[PBEsol] Ca2IrPdZn in Imm2, (100) surface, 8.3 Å film (remark: doubtful): density of states N(E) averaged over approximately EF ± 0.2 eV = 0.423 states/eV per atom
[HSE06] AgRh3NiPt4 in Fmm2 (remark: doubtful): E_mix (ref. AgRh3Pt5 and AgRh3Ni5, both Fmm2) = -95.28 meV/atom